Calculated properties

LiScS2 (R-3m), pressure: 8 GPa; LDA; electron effective mass 0.42 m_e
Al2PAs (P3m1), (11-20) biaxial strain, ε = +1.2%; r²SCAN (remark: doubtful); electron effective mass 0.33 m_e
NaNCO (R3m); mBJ; electron effective mass 0.70 m_e
SnGeO4 (Cmmm); PBE; electron effective mass 0.18 m_e
Ruddlesden-Popper dibarium stannate, [001] axis strained by +1.6%, remaining dimensions unchanged; optB88-vdW; electron effective mass 0.36 m_e
AlN (aluminium nitride); r2SCAN+rVV10; electron effective mass 0.31 m_e
delafossite CuAlO2 (R-3m); PBEsol; electron effective mass 0.69 m_e
InBN2 (P-4m2); LDA; electron effective mass 0.18 m_e
Mg3ZnO4 (Pm-3m), (001) biaxial strain, ε = -3%; r²SCAN; electron effective mass 0.31 m_e
O3-NaRhO2 (R-3m), (0001) biaxial strain, ε = -1.5%; MS2; electron effective mass 0.79 m_e
GaAl2PSb2 (Cm), in the GaAl2AsSb2 lattice; LDA; electron effective mass 0.21 m_e
wurtzite BeTe (P63mc); r²SCAN; electron effective mass 0.35 m_e